Task: estimate the r²SCAN result for Co4NiSn10 [I4/mmm].
Answer: computed band gap 0.0 eV

Task: estimate the HSE06@PBE result for MgCdSn2O6 [R3] ((0001)-plane biaxial strain: +1%, cell clamped out of plane).
Answer: computed band gap 3.2 eV

Task: estimate the HSE06 result for Al2PSb [R3m] ((10-10) plane strained biaxially by -1.5%).
Answer: computed band gap 1.0 eV

Q: What does PBEsol give for MgMnSc2 [Pmm2] (under 8 GPa)?
A: The computed band gap is 0.0 eV.